Computed values

Calculations on tetragonal SnTaRu2 (I4/mmm) with r²SCAN yield a unscreened plasma energy of free electrons of 4.07 eV, a least unscreened plasma energy over polarisations of 1.70 eV, a lowest plasmon of 21.13 eV, a sunlight absorbed by an opaque piece of 47 %, a daylight through a 10 nm film of 16 % and a width of hyperbolic range of 0.79 eV. With r²SCAN+rVV10, we obtain for triclinic C17H14O3S (P-1) a volume of 10 Å³/atom. With r²SCAN, we obtain for hexagonal Mn2Si (P-62m) a reflectance (450 nm) of 49 %, a reflectance (550 nm) of 52 %, a reflectance (633 nm) of 55 % and a reflectance (650 nm) of 55 %. With r²SCAN+rVV10, we obtain for triclinic C17H11Cl2N3O (P-1) a mean Bader basin volume (C) of 10.3 Å³, a mean Bader basin volume (H) of 6.2 Å³, a mean Bader basin volume (O) of 17.1 Å³, a mean Bader basin volume (N) of 14.3 Å³ and a mean Bader basin volume (Cl) of 30.2 Å³.